Q: What does RPBE//rev-vdW-DF2 give for the reaction HCOOH* → CHOH* + O* on Ir(111) precovered with 1.9 (EtCp) per nm² (1.61 nm² cell) (remark: not checked against measurements)?
A: The reaction energy (each species adsorbed separately) is 0.69 eV.

Task: estimate the r2SCAN+rVV10//rev-vdW-DF2 result for SiH2I2* → SiH2I* + I* on Co/Si-terminated CoSi(100) with 1.9 (Cp) per nm² already adsorbed (A = 1.56 nm²) (remark: not checked against measurements; it may split as it lands; the slab's lower magnetic state isn't used).
Answer: reaction energy (each species adsorbed separately) -0.55 eV

Task: estimate the rev-vdW-DF2 result for the elementary step Al(CH2CHCH2)Cl* + * → AlCl* + CH2CHCH2* on Al-terminated NiAl(100) (remark: this method puts whole depositions too far uphill).
Answer: reaction energy (each species adsorbed separately) -0.76 eV

Task: estimate the r2SCAN+rVV10//rev-vdW-DF2 result for the bond-breaking step CH3CH2I* → CH2CH2I* + hydrogen adatom on molybdenum (110) with a preadsorbed CO density of 10.7 nm⁻² (A = 1.12 nm²) (remark: not checked against measurements).
Answer: reaction energy (each species adsorbed separately) 0.64 eV

Task: estimate the optB88-vdW//rev-vdW-DF2 result for the reaction Si2H6* → 2 SiH3* on Ni/Si-terminated NiSi(111) precovered with 1.3 iPr-amd per nm² (1.54 nm² cell, iPr-amd: N,N'-diisopropylacetamidinate) (remark: not checked against measurements; an adsorbed state may be short-lived).
Answer: reaction energy (each species adsorbed separately) -1.14 eV

Q: What does PBE0-D3(BJ) on r2SCAN+rVV10 geometries give for the reaction B-C + CH3OH → B-OCH3 + H-C of one molecule with one B-C bond in amorphous SiBCN with 8% H (modelled as Si28B24N54C8H10) (at one 1.64 Å bond picked for a low transition state, with the attacked B bonded to 1 N and 2 C, and the leaving C to 2 B and 2 Si at angles of 91°, 117° and 121° to the bond) (remark: the same calculation in r2SCAN+rVV10 missed its lab check on reaction energies; the glass is a bond-switching model; this glass's gap and easiest reactions may be those of defects; the molecule splits at another bond first)?
A: The reaction energy (from the free gas and the empty glass, negative if favourable) is -2.06 eV.

Task: estimate the RPBE//rev-vdW-DF2 result for the reaction Ru(CH3CH(CH2)CH3)Cl3* → RuCl3* + CH3CH(CH2)CH3* on Al/Ru-terminated RuAl(110) (remark: this method puts whole depositions too far uphill).
Answer: reaction energy (each species adsorbed separately) 0.44 eV

Task: estimate the RPBE//rev-vdW-DF2 result for the reaction CH3* → CH2* + H* on Si-terminated PtSi(011) (axes b < a < c) precovered with 3.8 CH3 per nm² (1.58 nm² cell) (remark: not checked against measurements).
Answer: reaction energy (each species adsorbed separately) 0.88 eV

Task: estimate the r2SCAN+rVV10 result for the reaction Ga(CH3)2* + H* → GaCH3* + CH4(g) (elimination from an adsorbed fragment; the group's CH3 leaves with the other site's H) at the two atoms of one dimer (Ge-Ga(CH3)2 and Ge-H) on 2×1-reconstructed Ge(001), otherwise H-terminated (surface supercell of 2.56 nm²) (remark: not checked against measurements).
Answer: reaction energy (to the separated products) 0.59 eV, reaction energy (to the adsorbed products, before desorption) 0.41 eV and desorption energy of the gaseous product 0.18 eV

Task: estimate the PBE0-D3(BJ) on r2SCAN+rVV10 geometries result for the reaction Y-O + H2 → Y-H + H-O of one molecule with one Y-O bond in amorphous Y2O3 (mean over 2 typical bonds) (remark: the same calculation in r2SCAN+rVV10 missed its lab check on reaction energies; a learned potential made the glass; the search is unsure in glasses with a metal; many such bonds gave no path; at some sites the attacked bond doesn't fully break).
Answer: reaction energy (from the free gas and the empty glass, negative if favourable) 0.71 eV

Q: What does rev-vdW-DF2//r2SCAN+rVV10 give for the reaction WCl5 → WCl4* + Cl* (dissociative adsorption) on bare α-Al2O3(0001) (1.37 nm² cell) (remark: not checked against measurements)?
A: The reaction energy (from the separated reactants to the product) is -3.11 eV and the reaction energy (from the separated reactants to the product, at the best site found) is -3.51 eV.

Task: estimate the optB88-vdW//rev-vdW-DF2 result for the reaction SiH3CH3* → CH3* + SiH3* on Ru/Si-terminated CsCl-type RuSi(110) precovered with 3.1 PF3 per nm² (A = 0.97 nm²) (remark: not checked against measurements; it may split as it lands).
Answer: reaction energy (each species adsorbed separately) 0.53 eV

Task: estimate the RPBE//rev-vdW-DF2 result for the reaction HfHNF* → HfHF* + N* on Hf/N-terminated HfN(100) (remark: this method puts whole depositions too far uphill).
Answer: reaction energy (each species adsorbed separately) 2.52 eV

Q: What does HSE06-D3(BJ)//r2SCAN+rVV10 give for the etch step (*Cl)2(*O)2(*OH)InCl → the surface without it + InCl3(g) (InCl3 leaving; once the site has reacted with 3 HCl) on bare C-type (bixbyite) In2O3(111) (in-plane cell area of 1.78 nm²) (remark: not checked against measurements; it's only for a move to another site; other bonds change too)?
A: The reaction energy (to the adsorbed products, before desorption) is 0.12 eV.

Q: What does r2SCAN+rVV10 give for the etch step (*N)2SiF2 + CHF3(g) → (*N)SiF3 + *N(CHF2) (CHF3 breaking the Si-N back bond; once the site has reacted with 1 HF; the site also has a dative bond to *NH2) on β-Si3N4(0001) with 6.0 NH2 and 6.0 NH per nm² (1.50 nm² cell) (remark: not checked against measurements; other bonds change too)?
A: The reaction energy (from the separated reactants to the product, at the best site found) is -0.25 eV.

Q: What does RPBE//r2SCAN+rVV10 give for the etch step (*O)2(*S)SiF + HF(g) + NH3(g) → (*O)2SiF2 + *SH + NH3(g) (HF breaking the Si-S back bond, with NH3 as the proton's relay; S in place of one of the site's O neighbours) on hydroxylated α-cristobalite SiO2(101) (4.9 OH/nm², single silanols) (in-plane cell area of 1.63 nm²) (remark: not checked against measurements)?
A: The reaction energy (from the separated reactants to the separated products) is 0.57 eV, the reaction energy (from the separated reactants to the separated products, at the best site found) is 0.56 eV, the reaction energy (from the separated reactants to the adsorbed products, before desorption) is 0.12 eV and the desorption energy of the gaseous product is 0.45 eV.